Calculated properties

When rubidium magnesium hydride (space group R-3m) is calculated with DFT (r2SCAN), the heat of formation is -0.33 eV/atom.